DFT results

Calculations on MnGa<sub>2</sub>SbO<sub>8</sub> [Cmmm, #65] with PBEsol yield a formation energy of -1.61 eV per atom. With r²SCAN, we obtain for Gd3Co2Zn [P4/mmm] a transverse speed of sound in a polycrystal of 2.077 km/s and an elastic Debye temperature of 249.9 K. With optB88-vdW, we obtain for the Ag-Pd-Zn compound AgPd<sub>2</sub>Zn [P4/mmm, #123] (input structure in space group P4/mmm) (remark: without LO-TO splitting) a highest zone-center phonon frequency of 215 cm⁻¹. With AM05, we obtain for the Nb-Cr-Mn compound Nb<sub>2</sub>CrMn [Fm-3m, #225] an elastic constant C44 of 62.34 GPa, a Poisson's ratio (Hill average) of 0.331, a longitudinal speed of sound in a polycrystal of 6.339 km/s, a transverse speed of sound in a polycrystal of 3.184 km/s and an elastic Debye temperature of 440.7 K. Calculations on BaO [P63mc] with r²SCAN yield an elastic constant C11 of 71.65 GPa, an elastic constant C12 of 75.18 GPa, an elastic constant C13 of 24.63 GPa, an elastic constant C33 of 57.73 GPa and an elastic constant C44 of 20.59 GPa. Calculations on the cesium indium antimonide Cs<sub>2</sub>InSb [P2<sub>1</sub>/m, #11] (-0.5% uniaxial strain parallel to [010]) with r²SCAN yield a hole mass (harmonic mean over directions) of 1.243 m_e, an energy relative to the unstrained cell of 0.105 meV/atom and a uniaxial stress, positive in tension of -0.136 GPa. With PBEsol, we obtain for Pb<sub>2</sub>CuFeO<sub>3</sub>S [P4/nmm, #129] a volume of 14.7 Å³ per atom. With PET-OMat-S (machine-learned potential), we obtain for the Mo-Ni compound MoNi<sub>7</sub> [P-6m2, #187] a volume of 11.3 Å³ per atom.